Computed values

1. monoclinic Na3VF6 (space group P2_1/c, No. 14), (010) facet, terminated by F over F: r2SCAN+U F surface-atom displacement along the outward normal, referenced to the slab center -0.21 angstrom
2. trigonal BiRhGeO6 (space group P-31c, No. 163), (0001) facet, terminated by a half-occupied layer of Bi over 3 O: r2SCAN directionally averaged tensile surface stress -0.5 N/m